{"compound": "K2Ni3Se4", "space_group": "Fmmm", "method": "r2SCAN meta-GGA", "electron effective mass [m0]": 0.94}
{"compound": "Pd2Pt3In2", "space_group": "C2/m", "method": "r2SCAN meta-GGA", "remark": "metallic, and in good metals electrons carry most of the heat", "ratio of bulk to shear moduli (K/G)": 4.85, "longitudinal acoustic velocity [km s⁻¹]": 3.91, "transverse sound velocity [km s⁻¹]": 1.57, "mean acoustic wave velocity [km s⁻¹]": 1.78, "Debye characteristic temperature [K]": 208, "glass limit of κ_lat [W/m·K]": 0.61}
{"compound": "TaGa2", "space_group": "Cmcm", "method": "r2SCAN meta-GGA", "bulk modulus B [GPa]": 152}
{"compound": "Sc3Zr3TiN8", "space_group": "R-3m", "method": "r2SCAN meta-GGA", "bulk modulus B [GPa]": 218}
{"compound": "AcBN2", "space_group": "P-1", "method": "r2SCAN meta-GGA", "actinium 6d occupation number per atom": 1.2, "occupied Ac 6d band centre relative to the VBM [eV]": -2.39, "actinium 5f occupation number per atom": 0.4, "occupied Ac 5f band centre relative to the VBM [eV]": -1.96, "boron 2p occupation number per atom": 1.2, "occupied B 2p band centre relative to the VBM [eV]": -4.15}
{"compound": "BaPt4B", "space_group": "P6/mmm", "method": "r2SCAN meta-GGA", "remark": "metallic, and in good metals electrons carry most of the heat", "ratio of bulk to shear moduli (K/G)": 3.38, "longitudinal acoustic velocity [km s⁻¹]": 3.90, "transverse sound velocity [km s⁻¹]": 1.80, "mean acoustic wave velocity [km s⁻¹]": 2.02, "Debye characteristic temperature [K]": 233, "glass limit of κ_lat [W/m·K]": 0.62}
{"compound": "Nb6CoRu", "space_group": "Pm-3", "method": "r2SCAN meta-GGA", "relative change in magnetic moment per unit volumetric strain, (dM/M)/(dV/V)": 1.96, "B [GPa]": 202}
{"compound": "InHS", "space_group": "C2/m", "method": "r²SCAN+rVV10", "effective electron mass in the a direction [m0]": 0.26, "electron effective mass me* along the b direction [m0]": 0.26, "effective electron mass in the c direction [m0]": 1.1}
{"compound": "Sr2Cu4ZnGa3", "space_group": "P-4m2", "method": "r2SCAN meta-GGA", "volume per atom [Å³ per atom]": 19}
{"compound": "Li3InU3Se8", "space_group": "R-3m", "method": "r2SCAN meta-GGA", "volume per atom [Å³ per atom]": 25}
{"compound": "Zn2Ga2O5", "space_group": "R3m", "method": "r2SCAN meta-GGA", "linear pressure coefficient of Eg [meV/GPa]": 22.0, "calculated ∂Eg/∂(ln V) [eV]": -4.06, "calculated change in the smallest direct energy gap per unit volumetric strain [eV]": -4.06, "B [GPa]": 184}
{"compound": "Ta4Nb3Au2", "space_group": "C2/m", "method": "r2SCAN meta-GGA", "imaginary dielectric function ε2 (interband only) at 3 eV": 16, "imaginary dielectric function ε2 (interband only) at 5 eV": 12}
{"compound": "Fe5Nb(PO4)6", "space_group": "P1", "method": "HSE06 hybrid DFT", "calculated min. direct gap [eV]": 2.24}
{"compound": "SrMnF4", "space_group": "I41/a", "method": "r²SCAN+U shifted to the HSE06 gap", "direct absorption edge (α = 1 μm⁻¹) [eV]": 7.08, "calculated absorption threshold measured from the band-gap energy [eV]": 1.26, "direct absorption edge (α = 10 μm⁻¹) [eV]": 8.67, "direct absorption coefficient at 589 nm [per μm]": 0.00, "theoretical maximum power conversion efficiency of a 0.5 μm thick solar cell from direct absorption [%]": 0.0}
{"compound": "Mn4GeC2As", "space_group": "P-6m2", "method": "r2SCAN meta-GGA", "average interband contribution to Im(ε) in the 800–2500 nm range": 37}
{"compound": "Ba2PdAu", "space_group": "P4/mmm", "method": "r2SCAN meta-GGA", "Fermi-level DOS including spin-orbit effects [per eV per atom]": 0.47}
{"compound": "potassium hexafluorohafnate", "space_group": "Fm-3m", "method": "r²SCAN with spin–orbit coupling", "valence-band spin-splitting energy [meV]": 0.00, "k-linear spin-splitting coefficient of the valence band [eV Å]": 0.00, "conduction-band spin splitting Δc [meV]": 0.00, "spin-splitting strength α in the conduction band [eV Å]": 0.00}
{"compound": "RhAsP", "space_group": "P21/c", "method": "r²SCAN with spin–orbit coupling", "valence-band spin-splitting energy [meV]": 0.00, "k-linear spin-splitting coefficient of the valence band [eV Å]": 0.00, "conduction-band spin splitting Δc [meV]": 0.00, "spin-splitting strength α in the conduction band [eV Å]": 0.00}
{"compound": "Y6NiRh", "space_group": "Pmc21", "method": "r2SCAN meta-GGA", "magnetic moment per atom [μ_B/atom]": 0.1}
{"compound": "Ba3MgTaNbO9", "space_group": "P3m1", "method": "r2SCAN meta-GGA", "mean Ba Bader volume [Å^3]": 21.4, "mean Mg Bader volume [Å^3]": 4.7, "mean Ta Bader volume [Å^3]": 8.9, "mean Nb Bader volume [Å^3]": 8.9, "mean O Bader volume [Å^3]": 13.2}
{"compound": "Fe2Si3", "space_group": "P-4c2", "method": "r2SCAN meta-GGA", "energy above hull (E_hull) [meV per atom]": 106, "atomization energy per atom [eV per atom]": 4.84, "crystal density [g/cm^3]": 5.55}
{"compound": "MnPdAu2", "space_group": "P4/mmm", "method": "r2SCAN meta-GGA", "average interband contribution to Im(ε) in the 800–2500 nm range": 36}
{"compound": "Fe2ScO2(BO3)", "space_group": "Pbam", "method": "r²SCAN+U", "linear pressure coefficient of Eg [meV/GPa]": -16.1, "calculated ∂Eg/∂(ln V) [eV]": 2.57, "calculated change in the smallest direct energy gap per unit volumetric strain [eV]": 2.57, "relative change in magnetic moment per unit volumetric strain, (dM/M)/(dV/V)": 0.04, "B [GPa]": 160}
{"compound": "Sc12Ni6Sn", "space_group": "Im-3", "method": "r2SCAN meta-GGA", "Fermi-level DOS including spin-orbit effects [per eV per atom]": 1.07}
{"compound": "TaNbV2Ni2", "space_group": "Amm2", "method": "r2SCAN meta-GGA", "Fermi-level DOS including spin-orbit effects [per eV per atom]": 0.87, "cohesive energy including spin-orbit coupling [eV per atom]": 5.57}
{"compound": "CaFeB4", "space_group": "Pbam", "method": "r2SCAN meta-GGA", "Fermi-level DOS projected onto Ca 3d orbitals (per eV per Ca atom)": 0.007, "Fermi-level DOS projected onto Fe 3d orbitals (per eV per Fe atom)": 0.057, "Fermi-level DOS projected onto B 2p orbitals (per eV per B atom)": 0.012}
{"compound": "Sc5In", "space_group": "Cm", "method": "r2SCAN meta-GGA", "mean Bader effective charge QB of In [e]": -1.87}
{"compound": "Mg14HfSb", "space_group": "Amm2", "method": "r2SCAN meta-GGA", "Fermi-level DOS projected onto Hf 5d orbitals (per eV per Hf atom)": 1.71, "Fermi-level DOS projected onto Sb 5s orbitals (per eV per Sb atom)": 0.016, "Fermi-level DOS projected onto Sb 5p orbitals (per eV per Sb atom)": 0.25}
{"compound": "NaZnMoO4(OH)", "space_group": "Pnma", "method": "r2SCAN meta-GGA", "electron effective mass [m0]": 2.50}
{"compound": "NaCoF6", "space_group": "R-3m", "method": "r²SCAN+U", "magnetic moment per atom [μ_B/atom]": 0.0}
{"compound": "C4H6EuN3O7", "space_group": "P3221", "method": "r²SCAN+rVV10", "crystal density [g/cm^3]": 2.80}
{"compound": "TlTbP2Se6", "space_group": "P21", "method": "HSE06 hybrid DFT", "remark": "4f levels left out", "calculated band gap Eg [eV]": 2.1}